Computed values

## ordered Rb0.5Li0.5LaS2 (space group Cmcm, No. 63)
r2SCAN+rVV10 results
hole eff. mass (c direction): 0.85 m₀
hole eff. mass (a direction): 3.0 m₀
hole effective mass along [010]: 5.2 m₀

## SrSb2F12 (space group C2, No. 5)
r2SCAN+rVV10 results
hole effective mass along [010]: 9.6 m₀
m* of holes at 5° from the a-axis: 30 m₀